Calculated properties

InNO3 (space group R3m); GGA-PBEsol (remark: doubtful); CBM effective mass: 1.73 m_e